DFT results

compound & symmetry & theory & result \\
\hline
Rb3LiSc2Cl9 & P-3m1 & r²SCAN+rVV10 & plasma frequency 0.71 eV; rms Fermi velocity 1.32 ×10⁵ m/s; resistivity times mean free path 138 ×10⁻¹⁶ Ω m²; lowest plasma frequency 0.42 eV; highest plasma frequency 0.81 eV; resistivity times mean free path along best axis 107 ×10⁻¹⁶ Ω m² \\
C$_{10}$H$_{11}$ClN$_2$OS & No. 2 & r²SCAN+rVV10 & nearest neighbours (C–Cl) 1.80 Å \\
ZrNiCuGa & No. 216 & r2SCAN & bulk modulus 156 GPa \\
CrVO4-type InPO4 & Cmcm & r2SCAN & mean Bader charge (In) 2.13 e; mean Bader charge (P) 3.89 e; mean Bader charge (O) -1.51 e \\